First-principles data

A nanosheet of Ta$_{3}$BrCl$_{7}$ was studied in DFT-PBEsol (remark: doubtful: the cell and its end members may not have kept one structure), where its energy of mixing from Ta3Br8 and Ta3Cl8 as such sheets equals -2.716 meV/atom.